crystal & functional & initial-state In-H bond length for the ligand that is lost [Å] & Wiberg-Mayer bond order to the leaving group (total) & relaxed stretching force constant of the bond being broken [N/m] & Bader charge of the leaving ligand in the reactant [e] & De to unrelaxed fragments [kJ mol⁻¹] \\
\hline
the gas-phase reaction InH2I → InHI + H & PBE0-D3(BJ) & 1.710 & 0.91 & 199 & -0.32 & 288 \\
the gas-phase reaction InHCl2 → InCl2 + H & PBE0-D3(BJ) & 1.695 & 0.89 & 211 & -0.27 & 283 \\
gas-phase reaction InH2(SiH3) → InH(SiH3) + H & PBE0-D3(BJ) & 1.731 & 0.93 & 184 & -0.37 & 295 \\